Simulation summary

crystal & space group & functional & formation energy per atom [eV/atom] \\
\hline
tetragonal ordered Cd0.5Hg0.5Se & P-4m2 & r2SCAN & -0.49 \\
α-Pd3Nb & - & PBEsol & -0.47 \\